We ran TASK on monoclinic Ga₂S₃ [Cc] and found that its optical transition energy (median) is 7.571 eV.